First-principles data

compound; case; functional; remark; ²⁵Mg HFC principal component Aii (smallest in magnitude) [MHz]; ²⁵Mg principal hyperfine coupling constant of intermediate magnitude [MHz]; ²⁵Mg HFC principal component Aii (largest in magnitude) [MHz]
rock-salt magnesium monoxide; Ti_Mg–V_Mg complex, charge -1, spin 1/2, about Cs symmetry, nucleus: Mg with 6 O at 2.09 to 2.12 Å, 3.04 Å from the atom with the most spin, mean of 2 alike; hybrid DFT (HSE06); the isotropic part lacks core polarization; -0.19; -0.19; -0.66
4H-carborundum; Mg_Si–Ti_Si complex, 4H polytype, charge -1, spin 1/2, on the quasi-cubic site of Si and the quasi-cubic site of Si, about C1 symmetry, nucleus: Mg with 4 C at 2.07 to 2.18 Å, part of the defect, 2.18 Å from the atom with the most spin; hybrid DFT (HSE06); the isotropic part lacks core polarization; -1.82; 8.10; 8.13